Calculated properties

At the PET-OMat-S (machine-learned potential) level, Bi1 Li2 Rb4 Sb1 (Amm2, #38) (+3% uniaxial strain along [001]) shows a total energy per atom referenced to zero strain of 1.337 meV/atom and a uniaxial stress (tension positive) of 0.348 GPa.

According to DFT (r2SCAN), SrB2PtO6 (R-3) (+1% biaxial strain in the (11-20) plane) has a total energy per atom referenced to zero strain of 1.434 meV/atom and a mean in-plane stress σ∥ (positive = tensile) of 1.980 GPa.

At the DFT (r2SCAN) level, AlSiP (P3m1) (-1.5% biaxial strain in the (0001) plane) shows a total energy per atom referenced to zero strain of 6.220 meV/atom and a mean in-plane stress σ∥ (positive = tensile) of -3.304 GPa.

According to r2SCAN+SOC, Rb2Cu2HfS4 (C222) (+3% uniaxial strain along [001]) has a total energy per atom referenced to zero strain of 4.461 meV/atom and a uniaxial stress (tension positive) of 1.941 GPa.

According to DFT (PBEsol), Ir1 P1 S1 (P2_13, #198) (+3.6% uniaxial strain along [001]) has a total energy per atom referenced to zero strain of 24.26 meV/atom and a uniaxial stress (tension positive) of 14.06 GPa.

At the CHGNet 0.3.0+D3(BJ) (machine-learned potential) level, Cd2 O4 Sn1 (Pbam, #55) (+1.2% shear strain between [001] and [010]) shows a total energy per atom referenced to zero strain of 0.253 meV/atom and a shearing stress (τ) of 0.506 GPa.

According to SOGGA11, Al6 As1 P5 (P-4m2, #115) (-1.6% uniaxial strain along [001]) has a total energy per atom referenced to zero strain of 1.133 meV/atom and a uniaxial stress (tension positive) of -1.049 GPa.

According to HSE03, Ag1 Ti1 (Pmma, #51) (+2.4% biaxial strain in the (010) plane, other dimensions held) (remark: doubtful) has a total energy per atom referenced to zero strain of 14.62 meV/atom.

According to optB88-vdW, α-SnSe (Pnma) (+6.75% shear strain between [010] and [100]) has a total energy per atom referenced to zero strain of 2.359 meV/atom and a shearing stress (τ) of 0.448 GPa.

At the DFT (r2SCAN) level, ordered Ga0.5Al0.5N (P3m1, #156) (+2.4% biaxial strain in the (10-10) plane) shows a total energy per atom referenced to zero strain of 15.93 meV/atom and a mean in-plane stress σ∥ (positive = tensile) of 9.597 GPa.

According to MACE-MPA-0 (machine-learned potential), ordered Ba2Si0.5Ge0.5S2Se2 (Pm, #6) (+1.5% uniaxial strain along [010], other dimensions held) has a total energy per atom referenced to zero strain of 1.094 meV/atom and a uniaxial stress (tension positive) of 0.749 GPa.

At the DFT (r2SCAN) level, ZnMoO4 (P21/c) (-1.5% biaxial strain in the (001) plane) shows a total energy per atom referenced to zero strain of 0.426 meV/atom and a mean in-plane stress σ∥ (positive = tensile) of -0.180 GPa.

According to SevenNet-l3i5 (machine-learned potential), fluorite-type PtAl2 (Fm-3m) (+2.4% uniaxial strain along [111]) has a total energy per atom referenced to zero strain of 1.360 meV/atom and a uniaxial stress (tension positive) of 0.992 GPa.

According to r2SCAN+D3(BJ), ordered SnS1.5Te0.5 (P-3m1, #164) (-0.5% biaxial strain in the (0001) plane) has a total energy per atom referenced to zero strain of 0.548 meV/atom and a mean in-plane stress σ∥ (positive = tensile) of -0.689 GPa.

According to DFT (LDA), open-framework Si (Si24) (Cmcm) (-0.5% biaxial strain in the (010) plane) has a total energy per atom referenced to zero strain of 0.586 meV/atom and a mean in-plane stress σ∥ (positive = tensile) of -0.889 GPa.

At the r2SCAN+D3(BJ) level, wurtzite BP (P63mc) (+1.5% biaxial strain in the (10-10) plane) shows a total energy per atom referenced to zero strain of 7.269 meV/atom and a mean in-plane stress σ∥ (positive = tensile) of 6.746 GPa.